Task: estimate the M06-2X result for orthorhombic Al4Se4TeS (Pmm2).
Answer: calculated band gap 5.46 eV

Task: estimate the HSE06 result for Sn_Pb (site 2 of 4) in triclinic Pb8STe7 (P-1) (site fraction 1/16).
Answer: substitution energy 0.37 eV

Q: What does HSE06 give for monoclinic Al3GaB2P6 (C2)?
A: The calculated widest gap near the Fermi level is 1.612 eV and the calculated gap between filled and empty levels is 1.612 eV.

Task: estimate the HSEsol result for a neutral Br-on-As antisite in Zn3AsBr2I (Pm, monoclinic) (28-atom cell).
Answer: calculated widest gap near the Fermi level 1.516 eV and calculated gap between filled and empty levels 1.516 eV

Q: What does HSE06+D3 give for rhombohedral VTe2H (R3m) (remark: doubtful)?
A: The hole mass (harmonic mean over directions) is 0.434 m_e.

Task: estimate the r2SCAN result for neutral Rh_Ti in tetragonal Rh6TiHf (P4/mmm) (32-site supercell).
Answer: density of states within about 0.4 eV of the Fermi level 0.835 states/eV per atom

Task: estimate the r²SCAN+rVV10 result for neutral V_Ti (site 1 of 2) in hexagonal AlGaTi4N2 (P-6m2) (32-site supercell).
Answer: density of states within about 0.4 eV of the Fermi level 0.402 states/eV per atom

Q: What does LDA give for La substituting for Ba in BaPtCu (P-6m2) (1 in 8)?
A: The density of states within about 0.4 eV of the Fermi level is 0.435 states/eV per atom.

Task: estimate the MS-PBEl result for the (110) surface of tetragonal MoWSi2 (P4mm) (film 8.9 angstroms in thickness) (remark: doubtful: it includes the strain energy of another functional's geometry).
Answer: surface energy 2.37 J/m2

Task: estimate the GLLB-SC result for orthorhombic SnLi2O3 (Cmc2_1).
Answer: calculated band gap 4.55 eV

Q: What does r²SCAN+rVV10 give for the (111) surface of cubic Ni6Pd2N (Fm-3m) (film 8.4 angstroms in thickness)?
A: The work function is 5.26 eV.

Task: estimate the BLYP result for the (11-20) surface of BaMnPtO6 (P312) (5.1 Å film) (remark: doubtful: it includes the strain energy of another functional's geometry).
Answer: surface energy 0.59 J/m2

Task: estimate the HSE06 result for Se substituting for P (site 5 of 5) in InGa5P5As (Cm) (1 in 15) (remark: doubtful: it includes the strain energy of another functional's geometry).
Answer: substitution energy 0.75 eV

Q: What does optB88-vdW give for Sb_Sn (site 1 of 2) in orthorhombic SnMgO2 (Pmm2) (site fraction 1/6) (remark: doubtful)?
A: The substitution energy is 1.56 eV.

Task: estimate the vdW-DF-C09 result for tetragonal Ru4MoHf5 (P4/mmm).
Answer: density of states within about 0.2 eV of the Fermi level 0.467 states/eV per atom

Task: estimate the PBEsol result for orthorhombic Sc4TeS (Imma) (remark: doubtful: the cell and its end members may not have kept one structure).
Answer: energy of mixing from Sc2S and Sc2Te in the P4/nmm structure 98.35 meV/atom

Q: What does HSE06 give for Ta substituting for Nb in NbRuCo4 (F-43m) (1 in 4) (remark: doubtful: it includes the strain energy of another functional's geometry)?
A: The substitution energy is -0.13 eV.

Task: estimate the vdW-DF2 result for orthorhombic SnGe3 (Pmm2).
Answer: density of states within about 0.2 eV of the Fermi level 0.041 states/eV per atom

Q: What does HSE06 give for the (101) surface of tetragonal Ru4VZr5 (P4/mmm) (film 12.7 angstroms in thickness) (remark: doubtful)?
A: The work function is 3.71 eV.

Q: What does HSE06+D3 give for a sheet of MoSSe (Pmma) (2 layers)?
A: The calculated smallest direct gap is 2.021 eV.

Q: What does PET-OMAD-S (machine-learned potential) give for chalcopyrite MgSiAs2 (I-42d)?
A: The volume is 23.4 Å³/atom.

Q: What does MACE-MPA-0 (machine-learned potential) give for trigonal NiCo2Ru3 (P3m1)?
A: The elastic constant C44 is 96.40 GPa, the Poisson's ratio (Hill average) is 0.278, the longitudinal speed of sound in a polycrystal is 6.160 km/s, the transverse speed of sound in a polycrystal is 3.415 km/s and the elastic Debye temperature is 486.0 K.

Task: estimate the PBEsol result for the (010) surface of Y2LuScO6 (P21/c) (10.9 Å film).
Answer: electron affinity 2.18 eV

Task: estimate the PBEsol result for Be substituting for Sn in Cu2ZnSnS4 (I-4) (1 in 4) (remark: doubtful: the moment doesn't fit the electron count, so bands are partly filled on this k-mesh).
Answer: calculated widest gap near the Fermi level 0.272 eV and calculated gap between filled and empty levels 0.000 eV